Computed values

1. Ru2GeSi (110) surface (Fm-3m, No. 225), d_slab = 8.4 Å: GGA-PBEsol E_vac − EF 4.9 eV
2. Ta2W (001) surface (I4/mmm, No. 139), d_slab = 4.9 Å: mBEEF (remark: doubtful) E_vac − EF 3.6 eV